DFT results

Compound, Symmetry, Case, Method, Remark, "Nearest-neighbour distance dNN of Cr (neighbour: Te), charge -1 [Å]", Displacement of Cr from the lattice site in charge state -1 [Å]
BiSbTe3, P2/m, "Cr_Bi, chemically ordered alloy", DD-RSH-CAM, this charge state isn't settled, 2.87, 0.22